{"compound": "cubic cesium potassium yttrium bromide (Cs2KYBr6)", "space_group": "Fm-3m, #225", "method": "r2SCAN0", "calculated energy band gap [eV]": 6.59}
{"compound": "Gd4ThCN4", "space_group": "I4/mmm", "method": "DFT-r2SCAN", "mass per unit volume [g/cc]": 9.55, "energy relative to competing phases [meV per atom]": 29, "crystal binding energy relative to isolated atoms [eV per atom]": 6.36, "electronic DOS g(E_F) [per eV per atom]": 0.14}